DFT results

Crystal  Space group  System  Theory  Remark  Result
BH2 on Ru(0001)  -  -  optB88-vdW//rev-vdW-DF2  the same calculation in rev-vdW-DF2 missed its lab check  ΔEf [BH3(g)/H2(g) reference] -2.09 eV
otherwise H-saturated Si(001)(2×1) containing rebonded SB steps  -  reaction SiH4(g) → SiH3* + H* (dissociative adsorption) at two neighbouring rebonded atoms at a step's foot (bare Ge and bare Ge), 4.73 nm² surface cell  HSE06-D3(BJ)//r2SCAN+rVV10  r2SCAN+rVV10 missed its lab check on barriers  activation barrier from the adsorbed state 0.15 eV; transition-state energy relative to the separated reactants -0.26 eV; reverse activation energy 1.85 eV
free-standing (011) slab of monoclinic (P21/c) HfO2 with 8 cation layers  -  εxx = εyy = -1.5%, clean slab  one-shot HSE06 on r2SCAN+rVV10 orbitals and geometries  this method missed its lab check; the k-mesh can miss a band edge  mean bulk-based ionization potential (IP) of the top and bottom surfaces 7.99 eV
t-phase ZrO2 (space group P42/nmc)  -  polar-phase (111) in-plane lattice, ε∥ = +2%, this phase in its lowest-energy epitaxial orientation  r2SCAN  not checked against measurements  mean optical dielectric constant 5.04
diamond cubic silicon  -  aluminum-nitrogen pair (Al_Si–N_Si), defect charge of 0  r2SCAN  such values missed their lab check; one k-point can split like atoms by about 0.3 eV; the frozen core may make Si's shifts 10 to 20% too large  ΔEB(Si 2p) relative to the perfect crystal (initial state, mean of 3 atoms 2.5 Å from the defect centre) 1.17 eV; ΔEB(Si 2p) relative to the perfect crystal (initial state, mean of 3 atoms 3.1 Å from the defect centre) -0.46 eV; ΔEB(Si 2p) relative to the perfect crystal (initial state, mean of 5 atoms 3.8 Å from the defect centre) 0.15 eV; ΔEB(Si 2p) relative to the perfect crystal (initial state, mean of 3 atoms 4.5 Å from the defect centre) 0.13 eV
FeCl2(CO)4 → FeCl(CO)4 + Cl (gas phase)  -  -  PBE0-D3(BJ)//ωB97X-D3(BJ)  not checked against measurements; the double hybrid and the other functionals disagree  bond dissociation energy (BDE) at 0 K 2.40 eV
amorphous 1:1:2 indium-gallium-zinc oxide  -  Zn atom (neighbours O at 1.90, 1.96, 1.99 and 2.13 Å; nearest metal Ga at 2.72 Å; 2.5 Å from the defect) at interstitial H (charge +1; as a hydroxyl; nearest metals In at 2.5 Å, Zn at 2.5 Å, In at 2.7 Å, In at 2.7 Å and Zn at 2.7 Å)  HSE06 ΔSCF on r2SCAN geometries  not checked against measurements; a learned potential made the glass; without the cell's charged background, about 0.2 eV higher per unit of positive charge  Zn 2p core-level binding energy shift relative to the Zn average in the defect-free film 0.48 eV
O-covered Ir(111) (0.25 ML, fcc sites, 2×2)  -  surface Ir atom (bonded to O and 9 Ir, and to Zn of the adsorbate; 1.2 Å below the adsorbate-free surface's top heavy atom; one of 3 alike) beside reacted ZnEt2 (split into C2H5Zn (on Ir) and C2H5 (on Ir)), 0.98 nm⁻² coverage  PBEsol ΔSCF on r2SCAN+rVV10 geometries  its lab check passed, but had no case like this; other products may be lower  Fermi-referenced Ir 4f7/2 XPS binding energy calibrated to a single measured peak 60.66 eV; Ir 4f7/2 CLS relative to the substrate component -0.15 eV
gas-phase reaction TeHMe → TeH + Me  -  -  r2SCAN-D4//PBE0-D3(BJ)  spin-orbit coupling is treated only roughly  ΔH_diss(298 K) of the bond 201.9 kJ/mol
pseudomorphic Ag/Zr(0001)  -  -  r2SCAN+rVV10  -  ε∥ vs. own fcc (111) (+ tensile, − compressive) 12.2 %
dissociative ionization of gaseous Pt(PF3)4 to Pt(PF3)3⁺ + PF3 + 2e⁻ by electron impact  -  -  ωB97M-V//ωB97X-D3(BJ)  not checked against measurements  thermodynamic threshold (T = 0 K) 9.66 eV
InSb (indium(III) antimonide)  F-43m, no. 216  Sc_In at the (111) intrinsic stacking fault, defect charge of 0  PBEsol on rescaled r2SCAN geometries (VASP)  not checked against measurements  ΔE_seg (site adjacent to the fault plane, nearest position, negative = segregation favored) -0.080 eV
AlPt  P2_13, no. 198  unsupported nanowire of diameter 0.61 nm with its axis along [110], made, 14 atoms/cell, cell formula Al7Pt7  RPBE on rescaled r2SCAN geometries  partly reconstructed from the ideal cut  DOS at EF 0.486 states/(eV atom)
BaTiO3 (barium titanium oxide)  P4mm, no. 99  tetragonal perovskite structure, in tension along [001], other stresses relaxed  r2SCAN  in r2SCAN the structure is unstable, or nearly so, even before it's strained; the structure may change to another form before the highest stress  strain perpendicular to both the pulling direction and [100] at 27.5% axial extension -5.0 %; strain perpendicular to both the pulling direction and [100] at 30% axial extension -5.4 %; strain perpendicular to both the pulling direction and [100] at 32.5% axial extension -5.8 %; strain perpendicular to both the pulling direction and [100] at 35% axial extension -6.1 %; strain perpendicular to both the pulling direction and [100] at 37.5% axial extension -6.5 %; strain perpendicular to both the pulling direction and [100] at 40% axial extension -6.8 %
Zn and Ta co-doped wurtzite AlN (4.17% and 2.08% of cation sites, respectively)  -  0 GPa, Al45Zn2TaN48 quasirandom supercell, single configuration  HSE06  not checked against measurements  unit-cell edge length a 3.120 Å; lattice parameter c 4.985 Å
the reaction CHC* → C2* + H* on Al-terminated Al3Ti(110)  -  -  rev-vdW-DF2  this method missed its lab check  activation energy from the adsorbed reactant 1.13 eV